## Ge2H2Cl4 [P21/c, no. 14]
MACE-MPA-0+D3(BJ) (machine-learned potential) results
remark: doubtful: it relaxed to a cell whose proportions differ from the given one's by over 8%
cell volume per atom: 23.3 Å³ per atom

## La2SbTe [Cmme, no. 67]
HSE06 results
calculated E_gap: 0.00 eV